[OFR2] tetragonal niobium cobalt arsenide (Nb₄CoAs) (P4/mcc), neutral As-on-Nb antisite, 24-atom supercell: density of states within about 0.4 eV of the Fermi energy = 0.800 states/eV per atom
[HSE06] monoclinic indium gallium aluminum phosphide (In₂GaAl₃P₆) (Pm), neutral In interstitial, 24-atom cell, μ_i = μ_i(pure element) (remark: doubtful: it includes the strain energy of another functional's geometry): energy of formation = 4.4 eV
[HSE06] tetragonal Be₁₂Nb intermetallic (I4/mmm), neutral Nb vacancy, supercell of 52 atoms, under niobium-rich conditions (remark: doubtful: it includes the strain energy of another functional's geometry): energy of formation = 4.2 eV
[PBEsol] orthorhombic LuPtAl intermetallic (Pnma), (010) surface, thickness t = 8.7 Å: specific surface energy = 1.7 J/m^2
[r²SCAN] Mg2AgAlTe4 (I-42m), Cd substituting for Al, 1 in 5: calculated largest energy gap near the Fermi level = 2.217 eV, calculated energy gap between occupied and unoccupied states = 0.000 eV
[HISS] hexagonal vanadium rhodium carbide (V₂RhC) (P6₃/mmc), neutral vanadium vacancy, 32-atom supercell: density of states within about 0.4 eV of the Fermi energy = 0.523 states/eV per atom
[HSE06] tetragonal Ti₄FeZn intermetallic (P4/mmm), neutral Fe vacancy, 24-atom supercell: density of states within about 0.4 eV of the Fermi energy = 0.551 states/eV per atom
[HISS] ZrTi2GeO8 (Cmm2): calculated band gap = 4.1 eV
[HSE06] Hf6Ir5Rh (P-1), neutral Ir vacancy (next to 7 Hf and 4 Ir), 24-atom cell, from the pure elements (remark: doubtful: it includes the strain energy of another functional's geometry): energy of formation = 2.7 eV
[LDA] rhombohedral lanthanum nickel zinc oxide (La₂NiZnO₆) (R-3) (remark: doubtful: it includes the strain energy of another functional's geometry): ΔH_f = -2.6 eV per atom
[PBEsol] orthorhombic titanium zinc oxide (Ti₃ZnO) (Cmcm), neutral Ti vacancy (site 2 of 2), 30-atom cell, μ_i = μ_i(pure element): energy of formation = 2.4 eV
[rMS-RPBEl] tetragonal Sc₃Pd₁₂Sn intermetallic (P4/mmm), neutral Sc vacancy (site 2 of 2), 32-atom supercell: density of states within about 0.4 eV of the Fermi energy = 0.754 states/eV per atom
[HSE06+D3] orthorhombic CaO₄Cl₂ (Ccce): calculated min. direct gap = 4.695 eV
[r²SCAN] AgCu5Sn2 (Pmm2): a-axis lattice constant = 4.331 Å, cell length b = 5.777 Å, c = 4.778 Å
[optPBE-vdW] monoclinic rubidium indium phosphide (RbInP) (C2/m), (010) surface, thickness t = 4.2 Å: ionization potential (IP) = 2.2 eV
[WC] tetragonal Sr₄Zn intermetallic (I4/mmm): calculated band gap = 0.0 eV
[PET-OMat-S (machine-learned potential)] A15 Mo₃Si, Sr-for-Mo substitution, substitution level 1/24: substitution energy E_sub = 5.3 eV
[r²SCAN] tetragonal ordered In₀.₂Al₀.₈P (I-4m2): a-axis lattice constant = 3.930 Å, c = 27.84 Å
[r²SCAN+SOC] orthorhombic Cs₂HgClBr₃ (Immm), neutral Cs vacancy, 35-atom cell, μ_i = μ_i(pure element) (remark: doubtful: it includes the strain energy of another functional's geometry): energy of formation = 4.9 eV
[r²SCAN] monoclinic strontium arsenide (SrAs₃) (C2/m): density of states within about 0.4 eV of the Fermi energy = 0.088 states/eV per atom
[HSE06] tetragonal Ir₃RhIn₄ intermetallic (I4/mmm), (100) surface, thickness t = 4.6 Å: work function = 4.6 eV
[PBEsol] cubic ZrIrCoZn intermetallic (F-43m), (110) surface, thickness t = 6.5 Å: specific surface energy = 2.1 J/m^2
[rVV10] TaNi2Te2 (Pnma), sheet, 1 layer: energy of cleavage = 0.5 J/m^2
[LDA] monoclinic lanthanum cobalt platinum silicide (La₂Co₇PtSi₂) (C2/m) (remark: doubtful: it includes the strain energy of another functional's geometry): formation energy referenced to the Cmmm phases of LaPt₄Si and LaCo₄Si = -44.36 meV per atom
[MVS] PuCl3 (P63/m), (0001) surface, 4.2 Å film: largest local magnetic moment (spin contribution) = 4.932 Bohr magnetons
[LDA] Rb2CdCl2Br2 (I4/mmm), (001) surface, 8.4 Å film: calculated min. direct gap = 3.113 eV
[HSE06+D3(BJ)] orthorhombic ordered In₀.₅Ga₀.₅Se (Pmma): calculated largest energy gap near the Fermi level = 1.472 eV, calculated energy gap between occupied and unoccupied states = 1.472 eV
[r²SCAN] rhombohedral rhodium telluride (Rh₃Te₈) (R-3), I-for-Te substitution (4-fold site), substitution level 1/24: a-axis lattice constant = 9.270 Å, c = 11.18 Å, average bond length at the dopant site (4 nearest neighbors) = 2.928 Å, change in cell volume per atom = 0.833 %
[HSE06] (11-20)-oriented rhombohedral ordered CdS₀.₅Te₀.₅ surface (R3m), thickness t = 8.7 Å: calculated band gap = 2.2 eV
[r²SCAN] tetragonal Ru₄Ir₄Co intermetallic (I4/mmm), neutral Ru vacancy, 27-atom cell, μ_i = μ_i(pure element): energy of formation = 2.0 eV
[HSE06] anti-K2NiF4-type K₄OBr₂: ΔH_f = -1.5 eV per atom
[r²SCAN+rVV10] tetragonal vanadium niobium tungsten oxide (VNbW₂O₁₀) (P4mm), neutral O vacancy (next to 1 Nb and 1 W), 28-atom supercell: net μ_spin per cell = 2 Bohr magnetons, largest local magnetic moment (spin contribution) = 0.702 Bohr magnetons